Calculated properties

RhTaO4 (space group Cmmm)
functional: HSE06 with spin-orbit coupling
excess of the least direct gap over the band gap by HSE06 with spin-orbit coupling: 0.00 eV
narrowing of HSE06's band gap by spin-orbit coupling: -0.05 eV

LiY<sub>2</sub>Ru(111) slab (space group Fm-3m, #225), same orientation, cut at a different position
functional: r²SCAN+rVV10
surface energy: 1.25 J/m²